Sn5Se6 (C2/m), (20-1) surface
functional: DFT (r2SCAN)
E_surf: 0.19 J/m^2

intermetallic Nb5CuSn3 (P63/mcm)
functional: DFT (r2SCAN)
shear modulus: 92 GPa
E: 232 GPa

zirconium niobium telluride (Zr4NbTe4) (I4/m)
functional: DFT (r2SCAN)
mass density: 7.17 g/cm^3
E_hull (compound itself excluded from the hull): -1 meV per atom
atomisation energy per atom: 5.17 eV per atom
total DOS at the Fermi energy: 0.46 per eV per atom

ordered MgGe0.5Si0.5N2 (Pmn21)
functional: DFT (r2SCAN)
magnetic moment: 0.00 μB per atom

strontium bismuth oxide (Sr3Bi2O6) (I4/mmm)
functional: DFT (r2SCAN)
mass density: 6.56 g/cm^3
E_hull (compound itself excluded from the hull): 172 meV per atom
atomisation energy per atom: 4.57 eV per atom

CdAlSbS (R3m)
functional: r²SCAN+rVV10
shear modulus: 24 GPa
E: 64 GPa

C11H15BF2 (P-1)
functional: HSE06+D3
magnetic moment: 0.00 μB per atom

intermetallic Y12Co5Bi (011) surface (Immm)
functional: DFT (r2SCAN)
vacuum work function: 3.35 eV

calcium lead telluride (CaPb3Te4) (Cmmm)
functional: r²SCAN+rVV10
calculated E_g^dir: 1.21 eV

scandium gallium carbide (Sc3GaC) (Pm-3m)
functional: DFT (r2SCAN)
bulk modulus B: 108 GPa

gadolinium tantalum carbide (GdTaC2) (R-3m)
functional: DFT (r2SCAN)
mass density: 11.24 g/cm^3
E_hull (compound itself excluded from the hull): -4 meV per atom
atomisation energy per atom: 7.34 eV per atom
total DOS at the Fermi energy: 0.15 per eV per atom

intermetallic Zr5Pb3 (0001) surface (P63/mcm)
functional: DFT (r2SCAN)
E_surf: 1.36 J/m^2

magnesium rhodium antimonide (Mg5Rh6Sb) (Immm)
functional: DFT (r2SCAN)
cell volume per atom: 15.0 A^3/atom

BaZr(BO3)2 (R-3)
functional: hybrid DFT (HSE06)
calculated E_g^dir: 6.06 eV

rubidium hydroxide (Cmc21)
functional: DFT (r2SCAN)
cell volume per atom: 15.7 A^3/atom

ordered BeTe0.5Se0.5 (P-4m2)
functional: r²SCAN+rVV10
enthalpy of formation: -0.66 eV per atom